EuIrSn2 (Cmcm) was studied in r²SCAN, where its shear modulus equals 41.8 GPa, its Young's modulus equals 107 GPa, its Poisson ratio equals 0.27, its density equals 10.4 g/cm³, its hydrostatic bulk modulus equals 74.5 GPa and its universal anisotropy index equals 0.87.
Within r²SCAN, LaP₇ (P2₁/c) is found to have a shear modulus of 41.1 GPa, a Young's modulus of 100 GPa, a Poisson ratio of 0.22, a density of 3.57 g/cm³, a hydrostatic bulk modulus of 59.9 GPa and a universal anisotropy index of 0.06. Experiment gives it a density of 3.67 g/cm³ (single crystal, X-ray diffraction).
Pb₂EuAl₃O₈ (Pn3̄m) was studied in r²SCAN, where its shear modulus equals 48.9 GPa, its Young's modulus equals 127 GPa, its Poisson ratio equals 0.30, its density equals 6.02 g/cm³, its hydrostatic bulk modulus equals 103 GPa and its universal anisotropy index equals 0.59.
Within r²SCAN, WO₃ (Cmcm) is found to have a shear modulus of 68.9 GPa, a Young's modulus of 181 GPa, a Poisson ratio of 0.31, a density of 6.88 g/cm³, a hydrostatic bulk modulus of 152 GPa and a universal anisotropy index of 0.65. As measured, WO3 (P21/c) has a bulk modulus of 27 GPa. As measured, WO3 (monoclinic, P21/c) has a density of 7.2 g/cm³.
Within r²SCAN+rVV10, Ba₄As₂O (Cmce) is found to have a shear modulus of 21.4 GPa, a Young's modulus of 55.1 GPa, a Poisson ratio of 0.28, a density of 5.21 g/cm³, a hydrostatic bulk modulus of 42.7 GPa and a universal anisotropy index of 0.47.
Within r²SCAN+rVV10, Cs₂Ni₃S₄ (P6₃/mmc) is found to have a shear modulus of 7.2 GPa, a Young's modulus of 19.9 GPa, a Poisson ratio of 0.39, a density of 4.33 g/cm³, a hydrostatic bulk modulus of 28.6 GPa and a universal anisotropy index of 15.
Within r²SCAN, VPdAu (I4mm) is found to have a shear modulus of 58.0 GPa, a Young's modulus of 155 GPa, a Poisson ratio of 0.33, a density of 12.6 g/cm³, a hydrostatic bulk modulus of 154 GPa and a universal anisotropy index of 0.59.
Within r²SCAN, MoNiP (Pnma) is found to have a shear modulus of 77.7 GPa, a Young's modulus of 211 GPa, a Poisson ratio of 0.36, a density of 8.46 g/cm³, a hydrostatic bulk modulus of 251 GPa and a universal anisotropy index of 1.4. In the lab, MoNiP (ordered Fe2P (C22) type, P-62m) shows a density of 8.26 g/cm³ (measured density).
Within r²SCAN+rVV10, BiScIn₂S₆ (P2₁/m) is found to have a shear modulus of 18.6 GPa, a Young's modulus of 47.9 GPa, a Poisson ratio of 0.28, a density of 4.54 g/cm³, a hydrostatic bulk modulus of 36.0 GPa and a universal anisotropy index of 0.78.
AgC12N2H8Cl (C2) was studied in r²SCAN+rVV10, where its shear modulus equals 6.4 GPa, its Young's modulus equals 17.1 GPa, its Poisson ratio equals 0.34, its density equals 2.15 g/cm³, its hydrostatic bulk modulus equals 16.3 GPa and its universal anisotropy index equals 2.3.
Sr₂Cu₃GaGe₄ (P4̄m2) was studied in r²SCAN, where its shear modulus equals 36.5 GPa, its Young's modulus equals 94.4 GPa, its Poisson ratio equals 0.29, its density equals 6.39 g/cm³, its hydrostatic bulk modulus equals 75.9 GPa and its universal anisotropy index equals 0.23.
LaHfIn₆ (P4/mmm) was studied in r²SCAN, where its shear modulus equals 28.7 GPa, its Young's modulus equals 75.3 GPa, its Poisson ratio equals 0.31, its density equals 8.52 g/cm³, its hydrostatic bulk modulus equals 66.3 GPa and its universal anisotropy index equals 0.02.